Computed values

cubic Co₄NbTi (F4̄3m, No. 216), -3% (110) biaxial strain
functional: PET-MAD-S 1.6 (machine-learned potential)
volume: 11.6 Å³ per atom

rhombohedral AlB₄N₄P (R3m, No. 160), +0.75% (0001) biaxial strain
functional: GFN1-xTB (tight binding)
volume: 8.3 Å³ per atom

monoclinic GaInZnTe₄ (C2, No. 5)
functional: PBEsol
remark: doubtful: it relaxed to a cell whose proportions differ from the given one's by over 8%
static dielectric constant: 14.1

hexagonal Pb₂Os₃Y (P6/mmm, No. 191), P = 3 GPa
functional: MACE-MPA-0 (machine-learned potential)
volume: 20.1 Å³ per atom

InTe (P63/mmc), -2.4% biaxial strain in the (0001) plane
functional: PBE+D3(BJ)
strain normal to the (0001) plane: 1.361 %

GeSi5 (C2/m), -1.5% uniaxial strain along [001]
functional: PBEsol
energy relative to the unstrained cell: 2.840 meV/atom
uniaxial stress, positive in tension: -2.952 GPa

monoclinic PtAs₂ (platinum diarsenide) (C2/c, No. 15)
functional: PBE
shear modulus (Hill average): 47.80 GPa
Young's modulus (Hill average): 121.4 GPa
Poisson's ratio (Hill average): 0.270
longitudinal speed of sound in a polycrystal: 4.061 km/s
transverse speed of sound in a polycrystal: 2.281 km/s

tetragonal NbWC₂ (P4/mmm, No. 123)
functional: r2SCAN
elastic Debye temperature: 622.0 K